DFT results

Task: estimate the r2SCAN with hybrid band edges result for a-Sc<sub>0.9</sub>Sn<sub>0.1</sub>O<sub>1.55</sub> deposited on WS<sub>2</sub> monolayer (remark: a learned potential made the glass; this method failed its lab check).
Answer: electron barrier 2.176 eV and hole barrier 1.15 eV

Q: What does r2SCAN+rVV10 with HSE06 band edges give for R32 Ni3S2(10-11) on Pn-3m SiC2N4(100) (remark: this method failed a lab check: a barrier's change between two metals on one substrate)?
A: The electron barrier is 3.70 eV and the hole barrier is 1.86 eV.

Task: estimate the r2SCAN with HSE06 band edges result for Ta<sub>5</sub>Si<sub>3</sub> on a Si (001) substrate, with Zn segregated at the interface (remark: this method failed its lab check).
Answer: electron barrier 0.49 eV and hole barrier 0.63 eV

Q: What does r2SCAN with HSE06 band edges give for Y2In on AlGaAs2(110) (remark: this method failed its lab check)?
A: The electron barrier is 0.55 eV and the hole barrier is 1.19 eV.

Q: What does r2SCAN+rVV10 with HSE06 band edges give for a Pm-3m FeCo (110)/Pnma SrZrO<sub>3</sub> (001) Schottky contact (remark: this method failed a lab check: a barrier's change between two metals on one substrate)?
A: The electron barrier is 0.94 eV and the hole barrier is 4.37 eV.

Q: What does r2SCAN with HSE06 band edges give for TiSe on a 6H-SiC (0001) substrate (remark: this method failed its lab check)?
A: The electron barrier is 0.22 eV and the hole barrier is 2.69 eV.

Task: estimate the r2SCAN with HSE06 band edges result for TaN on an AlP (110) substrate (remark: this method failed a lab check: a barrier's change between two contacts on one III–V crystal; this method failed a lab check: a barrier's change between two nitrides or other such compounds on Si or Ge).
Answer: electron barrier 0.54 eV and hole barrier 1.71 eV

Task: estimate the r2SCAN with HSE06 band edges result for Pt3Sn on AlGaAs2(110) (remark: this method failed its lab check).
Answer: electron barrier 0.74 eV and hole barrier 1.00 eV